{"compound": "SrMg₃₀B₄₂", "space_group": "P6̄2m", "method": "r²SCAN", "E_f [eV per atom]": -0.14}